Calculated properties

[SevenNet-0 (machine-learned potential)] Ba2PbSn3O9 (P4/mmm): lowest optical phonon at the zone centre (negative if imaginary) = -84.82 cm⁻¹
[hybrid DFT (HSE06)] Mn2PI (Cm), [100] axis strained uniaxially by -3%: computed band gap = 2.0 eV
[DFT (LDA)] SnSSe, 2D sheet, at the lattice parameters of TiSSe (remark: doubtful): ionization potential = 4.9 eV
[DFT-PBEsol] RuCo3Si8 (Cmmm), ε_biax = -0.75% in the (001) plane: volume = 13 Å³/atom